Computed values

r²SCAN+rVV10 predicts that the reaction O-AlMe2* → O-Al(CH2)* + CH4 (hydrogen transfer between ligands; following O-H* + AlMe3 → O-AlMe2* + CH4; the grafted Al is bonded to one O and one OH of the surface) on α-cristobalite SiO2(101) with 4.9 single silanols per nm² (1.63 nm² cell) (remark: not checked against measurements; a lower path may exist) has an activation barrier of 3.09 eV. rev-vdW-DF2//r²SCAN+rVV10 predicts that the reaction SiH2Cl2(g) → SiHCl2* + H* (dissociative adsorption) at two neighbouring rebonded atoms at a step's foot (bare Si and bare Si) on clean Si(001)-(2×1) surface with rebonded SB step edges (lateral cell area of 4.73 nm²) (remark: r2SCAN+rVV10 missed its lab check on barriers; the steps were kept buckled, though a level form with spins is lower in some methods) has an activation barrier (from the adsorbed state) of 0.24 eV, a transition-state energy (relative to the separated reactants) of -0.39 eV and an overall barrier (largest rise from any state to a later one) of 0.24 eV. ωB97M-V//r²SCAN+rVV10 predicts that the etch step (*Ge)2(*SiF)GeF + HF(g) → (*Ge)(*SiF)GeF2 + *GeH (HF breaking the Ge-Ge back bond) on Si0.5Ge0.5(100)-(2×1) with one F per dimer atom (A = 1.22 nm² per surface cell) (remark: r2SCAN+rVV10 missed its lab check on barriers; one random arrangement of the alloy) has an activation barrier (from the adsorbed state) of 1.90 eV, a transition-state energy (relative to the separated reactants) of 1.34 eV and a reverse barrier of 1.24 eV. rev-vdW-DF2//r²SCAN+rVV10 predicts that the reaction C6H5S* + H2O → PhSH + OH* at a full inhibitor layer of benzenethiol (bound by PhSH + NH2* → C6H5S* + NH3; 3.4 per nm²) on a-Si3N4 with 4.3 NH2/nm² and 4.3 NH/nm² (slab cell with a surface area of 1.16 nm²) (remark: r2SCAN+rVV10 missed its lab check on layers' densities and losses; its edge-sharing tetrahedra may be unusually reactive; one patch of a glass that a learned potential made; the slab has a lower form) has an activation barrier (from the adsorbed state) of 1.12 eV, a transition-state energy (relative to the separated reactants) of 0.83 eV, a reaction energy (from the separated reactants to the adsorbed products) of -0.66 eV, a reaction energy (from the separated reactants to the separated products) of -0.08 eV and a desorption energy of the gaseous product of 0.58 eV.